Calculated properties

At the r2SCAN+rVV10 level, MgInSn2Se5 (Cmc21) shows an In 5s partial density of states at the Fermi level per eV per In atom of 0.002, an In 5p partial density of states at the Fermi level per eV per In atom of 0.004, a Sn 5s partial density of states at the Fermi level per eV per Sn atom of 0.17, a Sn 5p partial density of states at the Fermi level per eV per Sn atom of 0.10 and a Se 4p partial density of states at the Fermi level per eV per Se atom of 0.18.
According to r2SCAN meta-GGA, Hf3Co6Ga2 (Im-3m) has a Hf 5d partial density of states at the Fermi level per eV per Hf atom of 1.03, a Co 3d partial density of states at the Fermi level per eV per Co atom of 1.19, a Ga 4s partial density of states at the Fermi level per eV per Ga atom of 0.015 and a Ga 4p partial density of states at the Fermi level per eV per Ga atom of 0.43.